Calculated properties

Task: estimate the HSE06 on r2SCAN geometries result for an In atom (bonded to 5 O; 2.74 Å from the defect) at interstitial H (charge -1; as a hydroxyl; nearest metals In at 2.1 Å, In at 2.4 Å, In at 2.4 Å, In at 2.7 Å and In at 2.8 Å) in a-InGaO (In:Ga = 2:1) (remark: such values missed their lab check, which had only other elements; a learned potential made the glass; the structure isn't a minimum in HSE06; it may ionize in a larger cell; metals trap two of the electrons, and in HSE06 such forms are almost never as stable as charge +1).
Answer: ¹¹⁵In quadrupole coupling C_Q (eQV_zz/h) 94 MHz

Task: estimate the HSE06 on r2SCAN geometries result for an In atom (bonded to 5 O; 2.35 Å from the defect) at an O vacancy (charge +2; the missing O was bonded to 3 In; nearest metals In at 2.3 Å, In at 2.5 Å, In at 2.8 Å, In at 3.2 Å and In at 3.2 Å) in a-InZnO (In:Zn = 5:1) (remark: such values missed their lab check, which had only other elements; a learned potential made the glass).
Answer: ¹¹⁵In quadrupole coupling C_Q (eQV_zz/h) -247 MHz

Q: What does HSE06 on r2SCAN geometries give for an In atom (bonded to 5 O and 1 H; to 6 O without the defect; 2.03 Å from the defect) at an O vacancy holding one H (charge -1; as H on metal; the missing O was bonded to 3 In and 1 Ga; nearest metals In at 1.9 Å, In at 2.0 Å, Ga at 2.1 Å, In at 2.7 Å and Ga at 3.7 Å) in a-InGaO (In:Ga = 3:1) (remark: such values missed their lab check, which had only other elements; a learned potential made the glass; it may ionize in a larger cell; metals trap two of the electrons, and in HSE06 such forms are almost never as stable as charge +1)?
A: The ¹¹⁵In quadrupole coupling C_Q (eQV_zz/h) is -278 MHz.

Task: estimate the r2SCAN result for an In atom (bonded to 4 O; 3.39 Å from the defect) at an O vacancy holding two H (charge +2; as one H on metal and a hydroxyl; the missing O was bonded to 4 In; nearest metals In at 2.1 Å, In at 2.1 Å, In at 2.4 Å, In at 2.6 Å and In at 3.5 Å) in a-In2O3 (remark: such values missed their lab check, which had only other elements; a learned potential made the glass; the sign means little, as η is near 1).
Answer: ¹¹⁵In quadrupole coupling C_Q (eQV_zz/h) 282 MHz and EFG tensor asymmetry 0.93

Q: What does HSE06 on r2SCAN geometries give for an In atom (bonded to 5 O at 2.07 to 2.25 Å) in amorphous In-Ga-Zn oxide (In:Ga:Zn = 5:1:3) (defect-free, quenched sample 6) (remark: such values missed their lab check, which had only other elements; a learned potential made the glass)?
A: The ¹¹⁵In quadrupole coupling C_Q (eQV_zz/h) is -127 MHz.

Task: estimate the r2SCAN result for an In atom (bonded to 5 O; to 6 O without the defect; 2.54 Å from the defect) at an O vacancy (charge 0; the missing O was bonded to 3 In and 1 Zn; nearest metals In at 1.9 Å, Zn at 2.3 Å, In at 2.4 Å, In at 2.5 Å and Zn at 2.8 Å) in amorphous In-Ga-Zn oxide (In:Ga:Zn = 2:1:3) (remark: such values missed their lab check, which had only other elements; a learned potential made the glass; it may ionize in a larger cell).
Answer: ¹¹⁵In quadrupole coupling C_Q (eQV_zz/h) 239 MHz and EFG tensor asymmetry 0.63

Task: estimate the HSE06 on r2SCAN geometries result for an In atom (bonded to 6 O at 2.06 to 2.42 Å) in a-InZnO (In:Zn = 1:2) (no defects, quench #7) (remark: such values missed their lab check, which had only other elements; a learned potential made the glass).
Answer: ¹¹⁵In quadrupole coupling C_Q (eQV_zz/h) -222 MHz

Task: estimate the r2SCAN result for an In atom (neighbours O at 2.11, 2.17, 2.21 and 2.43 Å; H at 1.74 Å; nearest metal Ga at 3.09 Å; 1.74 Å from the defect) at an O vacancy with one H 2.5 Å away (charge -1; as H on metal; the missing O was bonded to 3 In and 1 Ga; the metals nearest to the vacant site are Ga at 1.6 Å, In at 2.1 Å, In at 2.2 Å, In at 2.4 Å and In at 3.6 Å) in In-Ga-Zn oxide (amorphous, 10:1:1 metal atomic ratio) (remark: such values missed their lab check, which had only other elements; a learned potential made the glass; the structure isn't a minimum in HSE06; metals trap two of the electrons, and in HSE06 such forms are almost never as stable as charge +1).
Answer: ¹¹⁵In quadrupole coupling C_Q (eQV_zz/h) -389 MHz and EFG tensor asymmetry 0.84